compound  space group  case  experimental value  theory  remark  result
Ag2Ni2TeO6  C2/m  -  -  AM05+U  -  net moment 0.36 μB per atom
orthorhombic cupric molybdate (CuMoO4)  Cmcm  +2.4% strain along [100], no Poisson relaxation  -  PBEsol  -  net moment 0.17 μB per atom
rhombohedral Cd3 S2 Te2 Zn1  R3m  -  -  TPSS  -  calculated band gap 0.31 eV
rhombohedral B2 In2 N5 Sc1  R3m  -  -  PET-OMat-S (machine-learned potential)  -  energy of formation -0.15 eV per atom
beta-Ge3N4  P63/m  +2.4% shear strain between [1-100] and [11-20]  -  HSE06  -  calculated band gap 3.82 eV
Hf2TlC  P63/mmc  -  -  r2SCAN  -  volume 17.7 Å³ per atom
orthorhombic Bi1 S5 Sb1 Sn2  Cmc21  -  -  r2SCAN  -  volume 26.9 Å³ per atom
tetragonal Ag1 Au1 Co1 In1  I-4m2  at 6 gigapascals  -  PBEsol  -  volume 15.4 Å³ per atom
orthorhombic Ga3 Y2  Cmcm  -  -  HSE06  -  volume 22.3 Å³ per atom
tetragonal Co7 Ir1  P4/mmm  -  -  HSE12  doubtful: the cell isn't fully relaxed  net moment 1.99 μB per atom
tetragonal cadmium orthosilicate (Cd2SiO4)  I4/mmm  -  Cd2SiO4 (thenardite structure, Fddd): bulk modulus 119.5 GPa (high-pressure structure refinement)  MACE-MPA-0 (machine-learned potential)  -  bulk modulus 166 GPa
rhombohedral Fe2 Mn3 Ni2  R3m  -  -  HISS  -  density of states within about 0.2 eV of the Fermi level 0.563 states/eV per atom
tetragonal Ag2 Al3 Mo2 Ni1  P4mm  -  -  PET-OMat-S (machine-learned potential)  -  volume 15.3 Å³ per atom
tetragonal Al4 Fe1 Ir2  I4/mmm  -  -  PBEsol  -  volume 14.3 Å³ per atom
W10O29  P2/m  +2.4% shear strain between [001] and [010]  -  PBEsol  -  density of states within about 0.4 eV of the Fermi level 0.117 states/eV per atom; shear stress 1.445 GPa
monoclinic C18H12N2O2  C2  at 6 gigapascals  -  rVV10  without LO-TO splitting  top optical phonon 3222 cm⁻¹